Computed values

formula & symmetry & case & functional & result \\
\hline
Ti$_2$N (dititanium nitride) & P4$_2$/mnm, No. 136 & vacancy-assisted rhenium migration, replacing titanium, with a titanium-site vacancy as its partner & DFT (r2SCAN) & Re magnetic moment in the lowest-energy configuration 0 μ_B; ΔV$_{rel}$ (ground state) -5.7 Å³; d$_{min}$(Re-N) in the lowest-energy configuration 2.05 Å \\
ZrB2 & P6/mmm & Re migration by the interstitial mechanism & DFT (r2SCAN) & Re magnetic moment in the lowest-energy configuration 0 μ_B; ΔV$_{rel}$ (ground state) 31.1 Å³; d$_{min}$(Re-B) in the lowest-energy configuration 2.03 Å \\